Computed values

formula; case; functional; remark; ΔE_rxn (separated reactants → adsorbed products) [eV]; reaction energy between isolated reactants and isolated products [eV]
amorphous WO3 with 4.1 OH per nm² (a model of tungsten's native oxide); "reaction O-H* + Ru(EtCp)2 → O-Ru(EtCp)* + EtCpH (Ru(EtCp)2 = bis(ethylcyclopentadienyl)ruthenium) at a full inhibitor layer of trimethoxy(propyl)silane (bound by Si(nPr)(OMe)3 + H* → SiC5H13O2* + CH4O; 2.0 per nm²), less one molecule per cell,, 1.46 nm² cell"; HSE06-D3(BJ)//r2SCAN+rVV10; "not checked against measurements; one patch of a glass that a learned potential made"; -0.05; 0.89